Q: What does r2SCAN+rVV10 give for Y3Sb2As in P-3m1 (remark: metallic, and in good metals electrons carry most of the heat)?
A: The ratio of bulk to shear moduli (K/G) is 1.57, the longitudinal sound velocity is 4.75 km s⁻¹, the shear wave velocity is 2.79 km s⁻¹, the mean sound velocity vm is 3.09 km s⁻¹, the θD is 304 K and the κL,min is 0.63 W m-1 K-1.